With PET-OMat-S (machine-learned potential), we obtain for Cu$_{4}$W (R$\bar{3}$m) a ΔE$_{f}$ of 0.2 eV/atom.

Calculations on P₃RbZn₄ (R3̄m) (lattice parameters set to KZn₄P₃ values) with HSE12 yield a calculated E$_{g}$ of 1.2 eV.